Calculations on a neutral B-on-Co antisite (14-fold site) in Ti3Co20B6 (Fm-3m) (29-atom cell) with GGA-PBE yield a DOS within ~0.4 eV of E$_{F}$ of 1.033 states/eV per atom, a spin polarisation near the Fermi level of -42.57 % and a max. atomic spin moment m$_{s}$ of 1.234 Bohr magnetons.

Calculations on FeAl2O4 (Fd-3m) with GGA-PBEsol (remark: doubtful) yield a DOS within ~0.4 eV of E$_{F}$ of 0.395 states/eV per atom.

With GGA-PBE, we obtain for N-site S in anti-NiAs-type NbN (1/18 substitution) a DOS within ~0.4 eV of E$_{F}$ of 0.231 states/eV per atom.

Calculations on MoReS$_{2}$Te$_{2}$ (Imm2) with GGA-PBE yield a DOS within ~0.4 eV of E$_{F}$ of 0.401 states/eV per atom.